[PET-OMAD-S (machine-learned potential)] wurtzite MgO [P63mc], (10-10) surface, 11.4 Å film: surface energy = 1.40 J m⁻²; vs experimental value: MgO (Fm-3m): mean surface energy = 1 J/m² (298 K)
[PBE+D3(BJ)] MoSTe [P-3m1], Sb substituting for Te, 1 in 8: ΔE_sub = 0.68 eV
[DFT (LDA)] trigonal Te [P3221], P substituting for Te, 1 in 27 (remark: doubtful: it includes the strain energy of another functional's geometry): ΔE_sub = 0.73 eV
[DFT (LDA)] hexagonal TiMoTe4 [P-6m2, No. 187], vanadium at the Mo position, 1 in every 4 substituted (remark: doubtful: it includes the strain energy of another functional's geometry): ΔE_sub = -0.11 eV
[DFT-PBE] SnGeSi6 [P-42m], As substituting for Ge, 1 in 4: computed E_LUMO − E_HOMO = 0.000 eV
[DFT (r2SCAN)] rhombohedral Al5N2P2As [R3m, No. 160], neutral interstitial Cu atom, 30-atom simulation cell, with respect to the elemental phases (remark: doubtful: it includes the strain energy of another functional's geometry): E_f = 1.44 eV
[DFT-PBEsol] (11-20) trigonal RuCo3Ni2 surface [P3m1, No. 156], film 6.3 angstroms in thickness: surface energy = 2.88 J m⁻²
[DFT-PBE] (0001) hexagonal Fe3Sn surface [P6_3/mmc, No. 194], film 8.5 angstroms in thickness: electronic DOS in a window of about ±0.2 eV centered on the Fermi energy = 0.732 states/eV per atom, DOS spin polarization near E_F = -27.66 %, maximum atom-resolved spin moment = 2.394 μB